Simulation summary

When orthorhombic Li2RuSb2 [Cmcm, No. 63] is calculated with PET-OMAD-S (machine-learned potential), the formation energy is -0.17 eV per atom.
We ran MACE-MPA-0+D3(BJ) (machine-learned potential) on a sheet of W3S4Se2 [Cm] (1 layer) and found that its formation energy is -0.72 eV per atom.
We ran SevenNet-0 (machine-learned potential) on trigonal ordered W0.5Mo0.5N [P3m1, No. 156] and found that its formation energy is -0.23 eV per atom.
We ran PBE+D3 on monoclinic Sb2SSeTe [Pm, No. 6] (remark: doubtful: it includes the strain energy of another functional's geometry) and found that its formation energy is -0.20 eV per atom.